Calculated properties

cubic HoTe(100)/trigonal B₂O₃(01-11) interface
functional: r2SCAN+rVV10
remark: this method failed a lab check: work of separation
W_sep: 0.538 J/m²